First-principles data

Fe2(SO4)3 (R-3), (10-14) surface, ending in O over Fe2O3; r2SCAN+U; computed E_gap at the surface 2.17 eV
wurtzite AlN, Va_Al-Be_Al complex; HSE06 hybrid DFT (remark: Be_Al–v_Al(-4) may not be converged; Be_Al–v_Al can rearrange into a lower defect); net spin moment at charge -4 0 Bohr magnetons
(111)-oriented Li4GeO4 surface (Cmcm), top layer O, then Li and 2 Li; r2SCAN meta-GGA; shift of the outer O atoms toward the vacuum, relative to the slab midplane 0.02 Å
Y4Ti3GeO14 (R-3m), Ti on Ge's site, in the growth that favours it most; r2SCAN with HSE06 band edges (remark: further charges may be stable); defect formation enthalpy with the Fermi energy at midgap 0.15 eV
(010)-oriented In2Se3 surface (Cc), top layer In, then Se; r2SCAN+rVV10; surface energy σ 0.54 J m-2
tetragonal SrTiO3 (I4/mcm), interstitial magnesium diffusion, 2+ charge state; HSE06 hybrid DFT; energy barrier for three-dimensional migration 0.64 eV
(0001)-oriented YCuSi surface (P63/mmc), top layer half a layer of Y, then CuSi; r2SCAN meta-GGA; shift of the outer Y atoms toward the vacuum, relative to the slab midplane -0.34 Å
Ti3GeO8 (C222), Va_Ge; r2SCAN with HSE06 band edges (remark: further charges may be stable); zero-phonon line for electron capture in charge state 0 2.08 eV; lattice relaxation energy for electron capture by the 0 charge state 1.39 eV; mean phonon energy ħω for electron capture at q = 0 103 meV; classical CC-diagram barrier to nonradiative electron trapping by a defect of charge 0 0.08 eV
Ag0.5Cu1.5CdGeS4 (Pmn21), random alloy; r2SCAN meta-GGA; ΔHf -0.50 eV/atom
cubic ZnS, Na_Zn-Na_Zn complex; HSE06 hybrid DFT; binding energy (energy released on pairing) for Na_Zn¹⁻ + Na_Zn¹⁻ + 2 h⁺ → (Na_Zn–Na_Zn)⁰ 1.58 eV; binding energy (energy released on pairing) for Na_Zn¹⁻ + Na_Zn¹⁻ → (Na_Zn–Na_Zn)²⁻ -0.50 eV
(111)-oriented MgSc2S4 surface (Fd-3m), top layer half a layer of Sc, then Mg, from the bulk band edges; r2SCAN meta-GGA; E_vac − E_CBM 3.55 eV
ZnSnAsP (I212121), O_P; r2SCAN with HSE06 band edges; zero-phonon line for electron capture in charge state 0 0.66 eV; lattice relaxation energy for electron capture by the 0 charge state 0.69 eV; mean phonon energy ħω for electron capture at q = 0 14 meV; Huang–Rhys factor S (lower bound, electron capture, q = 0) 48.1; classical CC-diagram barrier to nonradiative electron trapping by a defect of charge 0 0.00 eV
orthorhombic SrSnO3 (Pnma), F on O's site, site 4c at 0.49 0.25 0.57; HSE06 hybrid DFT (remark: further charges may be stable); (0/1+) charge transition level above the VBM 3.51 eV; (0/1+) charge transition level below the CBM 0.02 eV
1T-ZrSe2 (P-3m1), Ho_Zr, in the growth regime where the defect forms most readily; r2SCAN+rVV10 with HSE06 band edges; defect formation enthalpy with the Fermi energy at midgap 0.55 eV
C2H4LiO5P (P21/c), (021) surface, ending in H over half a plane of H, LiO and 2 O, from the bulk band edges; HSE06 hybrid DFT; valence band maximum below the vacuum level 7.83 eV
NaRhZrO4 (Imma), Va_Na; r2SCAN with HSE06 band edges (remark: further charges may be stable); zero-phonon line for electron capture in charge state 0 2.61 eV; lattice relaxation energy for electron capture by the 0 charge state 0.57 eV; mean phonon energy ħω for electron capture at q = 0 59 meV; Huang–Rhys factor S (lower bound, electron capture, q = 0) 9.6; classical CC-diagram barrier to nonradiative electron trapping by a defect of charge 0 1.82 eV; emission peak energy for radiative electron capture in charge state 0 2.04 eV